First-principles data

crystal	symmetry	case	functional	remark	result
trigonal Sn₃S₄Se₂	P3̄m1, No. 164	-	MACE-MPA-0+D3(BJ) (machine-learned potential)	-	formation energy -0.49 eV/atom
YScAl2O6	R3	-	HSE06	-	computed widest gap in the density of states around E_F 6.393 eV; computed gap between the highest occupied and lowest unoccupied levels 6.393 eV
monoclinic Sn₂ZnO₃	P2₁/m, No. 11	-	PBE+D3(BJ)	without LO-TO splitting	highest-frequency Γ mode without LO–TO splitting 536 cm^-1
orthorhombic ScTaO₄	Cmmm, No. 65	neutral antisite Sc on the Ta sublattice, 24-atom cell, chemical potentials of the pure elements	PBE	-	defect formation enthalpy ΔH_f 3.22 eV
trigonal TaWMoP₃	P3m1, No. 156	-	PBEsol	-	mean density of states in a window of roughly ±0.4 eV centred on E_F 0.417 states/eV per atom
Al2CTe	R3m	-	r2SCAN+D3(BJ)	-	computed E_gap 0.37 eV
ScAu2In	Fm-3m	(110) surface, 7.1 Å film	PBEsol	doubtful	mean density of states in a window of roughly ±0.2 eV centred on E_F 0.640 states/eV per atom
ZrTiO4	I-4m2	(100) surface, 5.8 Å film	PBEsol	-	average nearest-neighbor distance 1.892 Å; extent of the slab's atomic coordinates along the surface normal 4.843 Å; separation of the closest pair of atoms 1.744 Å
trigonal BGaAlSb₃	P3m1, No. 156	-	PBEsol	-	formation energy 0.21 eV/atom
rhombohedral SnSb₂Te₄	R3̄m, No. 166	2D form, 1-layer slab	rev-vdW-DF2	-	E_vac − E_VBM 5.09 eV
wurtzite AlAs(112̄0) surface	P6₃mc, No. 186	6.0 Å thick	PBE+D3(BJ)-ATM	-	E_surf 0.90 J m⁻²
TlAs	-	thin film exposing the (110) face, thickness of about 9 Å, with substitution of the outermost As by Bi	PBEsol	-	computed E_gap 0.00 eV
monoclinic HfZrS₄	P2/m, No. 10	2D form, 2 ML	PBE+D3(BJ)	-	E_vac − E_VBM 6.34 eV
orthorhombic W₂MoGe₂Si₄	Fmm2, No. 42	neutral Si vacancy (next to 2 Ge, 3 Mo, 3 Si and 2 W), 27-atom cell, chemical potentials of the pure elements	PBEsol	-	defect formation enthalpy ΔH_f 2.70 eV
FeCoNi	-	thin film exposing the (001) face, roughly 12 angstroms thick, using the ordered phase's crystallographic axes	revPBE	-	net magnetic moment μ 1.70 Bohr magnetons per atom
monoclinic HfZr₃Ti₂N₆	Cm, No. 8	-	r2SCAN	-	mean density of states in a window of roughly ±0.4 eV centred on E_F 0.377 states/eV per atom
GeSi5	Imm2	(100) surface, 3.9 Å film, hydrogen-capped	PBE	-	E_vac − E_VBM 4.97 eV
MgI₂	-	2D form	LDA	-	E_vac − E_VBM 6.40 eV
orthorhombic PtSi	Pnma	(001) surface, 5.9 Å film	rev-vdW-DF2	doubtful: it includes the strain energy of another functional's geometry	E_surf 1.73 J m⁻²
tetragonal SrAl₄	I4/mmm, No. 139	neutral Al vacancy (4-fold site), 25-atom cell, Sr-rich growth conditions	PBE	-	defect formation enthalpy ΔH_f 0.75 eV
orthorhombic InAlAsSb	Pmm2, No. 25	neutral antisite As on the In sublattice, 32-atom cell, chemical potentials of the pure elements	PET-OMat-S+D3(BJ) (machine-learned potential)	-	defect formation enthalpy ΔH_f 1.21 eV
hexagonal ScV₂N₂Br(112̄0) surface	P6̄m2, No. 187	4.7 Å thick	PBE	-	vacuum work function 3.33 eV
trigonal WMoS₃Te	P3m1, No. 156	Bi replacing W (next to 3 S and 3 Te), 1 in every 6 substituted	optB88-vdW	doubtful: it includes the strain energy of another functional's geometry	substitutional energy 4.35 eV
CoC2N2S2	C2/m	sheet, 2 layers	r2SCAN+rVV10	-	E_vac − E_VBM 5.13 eV